Computed values

cubic LiCuTe [F-43m, cubic]; DFT (r2SCAN); theoretical density 5.48 g/cm3; atomisation energy per atom 3.14 eV atom⁻¹
K4BaNb5O15 [C2/m]; DFT (r2SCAN); theoretical density 5.11 g/cm3; energy relative to competing phases -1 meV atom⁻¹; atomisation energy per atom 6.07 eV atom⁻¹; N(EF) 0.15 per eV per atom
tetragonal In2GeTe [I-42d, tetragonal]; DFT (r2SCAN); theoretical density 5.45 g/cm3; energy relative to competing phases -12 meV atom⁻¹; atomisation energy per atom 2.98 eV atom⁻¹
CuMn2O4 [I41/amd]; DFT (r2SCAN); theoretical density 5.50 g/cm3; energy relative to competing phases 28 meV atom⁻¹; atomisation energy per atom 4.81 eV atom⁻¹; N(EF) 0.47 per eV per atom; vs observed: CuMn2O4 (Fd-3m): density = 5.01 g/cm³
triclinic TaWO5 [P-1, triclinic]; DFT (r2SCAN); theoretical density 8.90 g/cm3; energy relative to competing phases 54 meV atom⁻¹; atomisation energy per atom 6.89 eV atom⁻¹
CsCl-type KBr; DFT (r2SCAN); theoretical density 3.14 g/cm3; energy relative to competing phases 52 meV atom⁻¹; atomisation energy per atom 3.03 eV atom⁻¹; vs observed: KBr (Fm-3m): cohesive energy = 3.05 eV per atom; KBr (cubic, Fm-3m): density = 2.74 g/cm³ (single crystal, 298 K)
rhombohedral Mn2AlCr3Se8 [R-3m, rhombohedral]; r2SCAN+rVV10; theoretical density 5.12 g/cm3; energy relative to competing phases 3 meV atom⁻¹; atomisation energy per atom 4.02 eV atom⁻¹
Hf5Ge3 [P63/mcm]; DFT (r2SCAN); theoretical density 12.20 g/cm3; energy relative to competing phases 7 meV atom⁻¹; atomisation energy per atom 6.22 eV atom⁻¹; N(EF) 0.37 per eV per atom
tetragonal CuZn2GaTe4 [I-4, tetragonal]; DFT (r2SCAN); theoretical density 5.75 g/cm3; energy relative to competing phases 6 meV atom⁻¹; atomisation energy per atom 2.79 eV atom⁻¹
Y3CoO6 [Cmc21]; DFT (r2SCAN); theoretical density 5.29 g/cm3; energy relative to competing phases 46 meV atom⁻¹; atomisation energy per atom 6.61 eV atom⁻¹
trigonal BiCrTeO6 [P-31c, trigonal]; DFT (r2SCAN); theoretical density 6.96 g/cm3; energy relative to competing phases -17 meV atom⁻¹; atomisation energy per atom 4.38 eV atom⁻¹
hexagonal ScIr3B2 [P6/mmm, hexagonal]; DFT (r2SCAN); theoretical density 13.85 g/cm3; energy relative to competing phases 57 meV atom⁻¹; atomisation energy per atom 6.98 eV atom⁻¹; N(EF) 0.15 per eV per atom
orthorhombic Hf2BN [Cmcm, orthorhombic]; DFT (r2SCAN); theoretical density 12.92 g/cm3; energy relative to competing phases 62 meV atom⁻¹; atomisation energy per atom 7.32 eV atom⁻¹; N(EF) 0.24 per eV per atom
monoclinic LiCaMgSiN3 [C2/m, monoclinic]; DFT (r2SCAN); theoretical density 2.90 g/cm3; energy relative to competing phases 3 meV atom⁻¹; atomisation energy per atom 4.69 eV atom⁻¹
tetragonal LiBeP [P4/nmm, tetragonal]; DFT (r2SCAN); theoretical density 1.99 g/cm3; energy relative to competing phases -127 meV atom⁻¹; atomisation energy per atom 3.59 eV atom⁻¹; vs observed: density = 1.98 g/cm³ (anti-PbFCl type)
monoclinic Y2RhGa3 [Cm, monoclinic]; DFT (r2SCAN); theoretical density 6.89 g/cm3; energy relative to competing phases 37 meV atom⁻¹; atomisation energy per atom 4.53 eV atom⁻¹; N(EF) 0.58 per eV per atom